DFT results

1. Ru₂Si in Pnma: r²SCAN root-mean-square Fermi velocity 3.01 10⁵ m/s, plasma frequency along a 2.94 eV, plasma frequency along b 4.45 eV, plasma frequency along c 3.29 eV
2. BiSnTa₈ in P4mm: r2SCAN+rVV10 calculated band gap 0.00 eV
3. Zn₂As₂O₇ in C2/c: r²SCAN density 4.84 g/cm³, energy above competing phases 0 meV/atom, cohesive energy 4.08 eV/atom
4. HfSc₃N in P6₃/mmc: r²SCAN shear modulus 49 GPa, Young's modulus 126 GPa
5. Mn₈Sb₁₅AsO₃₃ in Pm: r2SCAN+U net moment 0.00 μB/atom
6. SnMn in P6₃/mmc: r²SCAN (remark: the magnetic order is undecided) largest atomic moment 3.61 μB, magnetisation 0.91 T, size of the spin polarisation at Fermi level 4 %, lead of parallel spins over the best other order 0.0 meV per magnetic atom
7. CdLi₂SiO₄ in I4̄2m, H interstitial defect: the study of a defect in DD-RSH-CAM (with r2SCAN's lattice and size correction) interstitial hydrogen's donor level below the conduction-band bottom, by DD-RSH-CAM 1.02 eV, defect's acceptor level by DD-RSH-CAM, above the valence-band top 5.35 eV, defect's deepest level by DD-RSH-CAM, from the nearer band edge 1.02 eV, formation energy of interstitial H⁺ at the valence-band top, from H2 gas, by DD-RSH-CAM -2.88 eV
8. LiGe2(AsO4)3 in R-3c: G₀W₀@r2SCAN calculated band gap by G0W0 5.52 eV
9. Cs4TiSiAs4 in I222: r2SCAN+rVV10 density 4.26 g/cm³, energy above competing phases 0 meV/atom, cohesive energy 3.24 eV/atom
10. Ca3GeSe3S in R3m: r2SCAN+rVV10 binding energy of a hydrogen-like donor 13.2 meV, orbital radius of a hydrogen-like donor 35.1 Å, static permittivity that screens a point charge 15.3
11. Be4ScTe6 in P-3m1: r²SCAN energy of formation -0.59 eV/atom
12. TaN in P6₃/mmc: r²SCAN shear modulus 249 GPa, Young's modulus 608 GPa; vs experimental value: TaN (hcp): Young's modulus = 575.6 GPa
13. Rh₃Ni₁₃Mg₆Si₇ (112̄6) in R3m, without spin polarization: r²SCAN surface energy 1.95 J/m2
14. B₅As₃S₃ in Cc: r2SCAN+rVV10 bulk modulus 114 GPa
15. CuNi₂P₂O₈ in P2₁/c: r2SCAN+U+rVV10 bulk modulus 110 GPa
16. HfSn2O6 in Pmmm: r²SCAN net moment 0.00 μB/atom
17. ZnScPO₄F₂ in Pna2₁: HSE net moment 0.00 μB/atom
18. CoTe (0001) in P3̄m1: r²SCAN work function 4.51 eV
19. PbCu₂₄Ge₇ in Imm2: r²SCAN volume 12.7 Å³/atom
20. La12BiNb3O28 in Pm: HSE calculated band gap 3.77 eV
21. AlOsFe₂Ge₂ (001) in I4mm: r²SCAN (remark: on the first side of (001), nearest to Ge) barrier to splitting gaseous H2 in r2SCAN 0.16 eV, transition-state energy for splitting H2 in r2SCAN 0.16 eV
22. IrFeP₆ in C2/m: r²SCAN volume 15.5 Å³/atom
23. Ag₃Po in Pmmn: r²SCAN volume 21.6 Å³/atom
24. Ce₄O₅ in I4/m: r²SCAN shear modulus 46 GPa, Young's modulus 120 GPa